wurtzite GaAs in P63mc, (10-10) surface, 10.4 Å film; rSCAN; electron affinity χ: 3.91 eV; vs measured: GaAs (F-43m): electron affinity 4 eV
zirconium oxide in No. 137, (100) face, thickness t = 3.6 Å; HSE06@PBE; electron affinity χ: 1.89 eV; vs measured: ZrO2 (phase not stated): electron affinity 2.5 eV
β-trisilicon tetranitride, (0001) face, thickness t = 5.9 Å; HSE06@PBE; electron affinity χ: 3.41 eV; vs measured: Si3N4 (amorphous): electron affinity 2.1 eV
MgO₄Zn₃ in No. 160, (112̄0) face, thickness t = 6.5 Å; PBEsol; electron affinity χ: 4.12 eV
Sb2Se2Te in R-3m, sheet, 3 layers; r2SCAN+D4; electron affinity χ: 4.67 eV
aluminium nitride, nanosheet; HSE06; electron affinity χ: 2.05 eV
CdCl2 in P-4m2, sheet, 1 layer; PBEsol+D3(BJ); electron affinity χ: 3.89 eV
Al₄GaP₅ in No. 82, (100) face, thickness t = 8.7 Å; HSE06@PBE; electron affinity χ: 4.67 eV
AsBrCd₂ in No. 156, (112̄0) face, thickness t = 9.0 Å; PBEsol; electron affinity χ: 4.36 eV
CGeSi₂ in No. 156, (112̄0) face, thickness t = 3.5 Å; PBE; electron affinity χ: 4.45 eV
SSe₃Zr₂ in No. 8, nanosheet, 3 layers thick; LDA (remark: doubtful); electron affinity χ: 5.50 eV
Hf₄PtS₈SeTe, nanosheet; HSE06; electron affinity χ: 4.76 eV